## CoRh2Zn (Fm-3m)
phonons alone in PBEsol, with the spins held in order, at 300 K results
electron-phonon resistivity ρe-ph at T = 300 K: 7.61 μΩ·cm
phonon-limited electron mean free path at 300 K: 32.0 nm

## NiCoMnZr (#216)
phonons alone in PBEsol, with the spins held in order, at 300 K results
electron-phonon resistivity ρe-ph at T = 300 K: 32.51 μΩ·cm
phonon-limited electron mean free path at 300 K: 2.6 nm